DFT results

Q: What does r2SCAN meta-GGA give for an O atom (bonded to 1 In, 1 Ga and 1 Zn; 3.55 Å from the defect) at interstitial H (charge -1; as a hydroxyl; nearest metals Zn at 2.4 Å, In at 2.6 Å, In at 3.0 Å, Ga at 3.2 Å and Ga at 3.2 Å) in a-InGaZnO4 at a low density of 5.24 g/cm³ (remark: such values missed their lab check; a learned potential made the glass; metals trap two of the electrons, and in HSE06 such forms are almost never as stable as charge +1; includes a lasting rearrangement of the glass)?
A: The C_Q(¹⁷O) is 5.72 MHz and the quadrupole asymmetry parameter η is 0.29.